crystal  symmetry  system  theory  remark  substitutional energy [eV]
Sc3Te2S2  P-1  Br substituting for S, 1 in 10  DFT-PBEsol  -  1.1
In2Ag2Se3Te  C2  Br replacing Te, 1 in 4  DFT-HSE06  doubtful: it includes the strain energy of another functional's geometry  0.6
CdAuKSe2  P-1  Sr replacing K, 1 in 6  mBEEF  doubtful: it includes the strain energy of another functional's geometry  0.0
HfSeTe  P3m1  Bi replacing Se (site 1 of 4), 1 in 16  DFT (LDA)  doubtful: it includes the strain energy of another functional's geometry  2.5
Tl3SCl  C2/m  Pb replacing Tl (next to 3 S), 1 in 18  rVV10  -  0.2
Ag2Au3Ba3  P21/m  In replacing Ag, 1 in 8  rev-vdW-DF2  doubtful: it includes the strain energy of another functional's geometry  0.0
AlLaO3  Imma  In replacing Al, 1 in 12  mBEEF  doubtful: it includes the strain energy of another functional's geometry  5.3
Al2Ta4CN  P-3m1  O replacing N, 1 in 4  DFT-r2SCAN  doubtful  -0.5
Pd2Ta  Immm  Al replacing Pd, 1 in 18  r²SCAN-L  doubtful: it includes the strain energy of another functional's geometry  -0.1
InBi3S6  Cm  Se replacing S (site 3 of 6), 1 in 18  DFT (LDA)  doubtful: it includes the strain energy of another functional's geometry  0.1
Zn4CsAs3  P4/mmm  Rb replacing Cs, 1 in 4  DFT-r2SCAN  -  0.1
FeMnSr3O7  I4mm  F replacing O (next to 1 Fe and 1 Mn), 1 in 28  DFT-HSE06  doubtful: the cell isn't fully relaxed  -3.3